## the aqueous cleavage of the Ge-Si bond of Ge(SiH3)2F-SiH3 (a cluster model of SiGe) by OH⁻, 3 further explicit waters, etchant at 1 mol/L, associative path
r2SCAN-D4/SMD//B3LYP-D4 results
remark: this method missed its lab check; ωB97M-V's barriers for Ge and SiGe are far above those from measured etch rates
activation free energy at 25 °C (largest rise from the reactants or any earlier minimum): 108.3 kJ/mol
log10 of the pseudo-first-order Eyring rate constant per bond in s⁻¹ at 25 °C and 1 mol/L etchant: -6.2

## Si-Si bond-breaking attack of HF2⁻(aq) on the Si(OH)3-SiH2SiH3 cluster model of silicon, with 3 extra explicit water molecules and 1 M etchant, via an associative route other than the lowest route identified
r2SCAN-D4/SMD//B3LYP-D4 results
remark: this method missed its lab check
activation free energy at 25 °C (largest rise from the reactants or any earlier minimum): 47.7 kJ/mol

## aqueous reaction in which a water molecule cleaves the B-O bond of B(OH)2-OSi(OH)3 (model cluster for borosilicate glass), microsolvated by 6 additional waters, in pure water, associative channel
LC-ωPBE-D3(BJ)/SMD//B3LYP-D4 results
remark: this method missed its lab check
activation free energy at 25 °C (largest rise from the reactants or any earlier minimum): 39.2 kJ/mol
log10 of the Eyring rate constant per bond (s⁻¹) in pure water at 25 °C: 5.9

## reaction of HF and H3O⁺ with Ge(OH)3-GeH3 in water breaking the Ge-Ge bond (cluster model of Ge), associative mechanism, 3 additional explicit waters, preformed etchant complex at 1 mol/L
LC-ωPBE-D3(BJ)/SMD//B3LYP-D4 results
remark: this method missed its lab check; ωB97M-V's barriers for Ge and SiGe are far above those from measured etch rates
activation free energy at 25 °C (largest rise from the reactants or any earlier minimum): 195.3 kJ/mol
log10(k_Eyring/s⁻¹) per bond at 25 °C with 1 mol/L pre-associated etchant: -21.4

## silicon–hydrogen bond cleavage by the OH⁻ ion in water for silicon modeled as a SiH(SiH3)(OH)-H cluster, 3 additional explicit water molecules, 1 M etchant, associative mechanism
ωB97M-V/C-PCM//B3LYP-D4 results
remark: this method missed its lab check
activation free energy at 25 °C (largest rise from the reactants or any earlier minimum): 51.0 kJ/mol
log10 of the pseudo-first-order Eyring rate constant per bond in s⁻¹ at 25 °C and 1 mol/L etchant: 3.9

## breaking of the Sc-O bond in a cluster model of Sc2O3, Sc(OH)F(H2O)-OSc(OH)2(H2O), on reaction with HF2⁻ in the aqueous phase, 3 additional explicit water molecules, 1 M etchant, alternative to the lowest pathway found, incoming group binds to the metal first
r2SCAN-D4/SMD//B3LYP-D4 results
remark: this method missed its lab check; the metal has fewer neighbors than in many solids, so may react far more easily than its film; the metal may hold too few waters; ωB97M-V's barriers on metals are below measured ones; forms with a further bridge, which can be much lower, were left out
activation free energy at 25 °C (largest rise from the reactants or any earlier minimum): 42.6 kJ/mol

## cleavage of the Si–N bond in the cluster model Si(OSiH3)2(NH2)–NHSiH3 of silicon oxynitride by OH⁻ and N(CH3)4⁺ in water, associative route in 1 M pre-associated etchant with 3 extra explicit solvent waters, an alternative to the lowest-lying route located
r2SCAN-D4/SMD//B3LYP-D4 results
remark: this method missed its lab check; ωB97M-V's Si-N barriers are far below those from measured etch rates
activation free energy at 25 °C (largest rise from the reactants or any earlier minimum): 64.5 kJ/mol

## oxidation of the Si–Si bond in the silicon cluster model Si(OH)3-SiH(SiH3)2 by HO2⁻ in aqueous solution, 3 additional explicit water molecules, 1 M etchant, stepwise oxidation
PBE0-D3(BJ)/SMD//B3LYP-D4 results
remark: this method missed its lab check
activation free energy at 25 °C (largest rise from the reactants or any earlier minimum): 43.5 kJ/mol
log10 of the pseudo-first-order Eyring rate constant per bond in s⁻¹ at 25 °C and 1 mol/L etchant: 5.2

## the aqueous oxidation of the In-As bond of In(OH)2(H2O)-AsH2 (a cluster model of InAs) by H2O2, 3 further explicit waters, etchant at 1 mol/L, an alternative to the lowest path found, multistep oxidation
r2SCAN-D4/SMD//B3LYP-D4 results
remark: this method missed its lab check; the metal has fewer neighbors than in many solids, so may react far more easily than its film; the metal may hold too few waters; ωB97M-V's barriers on metals are below measured ones
activation free energy at 25 °C (largest rise from the reactants or any earlier minimum): 69.5 kJ/mol

## breaking of the Si-O bond in a cluster model of SiO2, SiF3-OSi(OH)3, on reaction with HF2⁻ in the aqueous phase, 4 additional explicit water molecules, 1 M etchant, associative mechanism
ωB97M-V/C-PCM//B3LYP-D4 results
remark: this method missed its lab check
activation free energy at 25 °C (largest rise from the reactants or any earlier minimum): 25.1 kJ/mol
log10 of the pseudo-first-order Eyring rate constant per bond in s⁻¹ at 25 °C and 1 mol/L etchant: 8.4

## H3O⁺-mediated hydrolytic cleavage of the Si–Si bond in the silicon model cluster SiH2(OH)-SiH3 in aqueous acid, direct reaction in 1 M etchant without forming an adduct, 3 extra explicit solvent waters
LC-ωPBE-D3(BJ)/SMD//B3LYP-D4 results
remark: this method missed its lab check; probably too high, as the hydronium must stay beside the bond
activation free energy at 25 °C (largest rise from the reactants or any earlier minimum): 168.4 kJ/mol
log10 of the pseudo-first-order Eyring rate constant per bond in s⁻¹ at 25 °C and 1 mol/L etchant: -16.7

## breaking of the Ge-O bond in a cluster model of SiGe, GeH(SiH3)2-OH, on reaction with HF in the aqueous phase, 3 additional explicit water molecules, 1 M etchant, associative mechanism
LC-ωPBE-D3(BJ)/SMD//B3LYP-D4 results
remark: this method missed its lab check
activation free energy at 25 °C (largest rise from the reactants or any earlier minimum): 60.7 kJ/mol
log10 of the pseudo-first-order Eyring rate constant per bond in s⁻¹ at 25 °C and 1 mol/L etchant: 2.2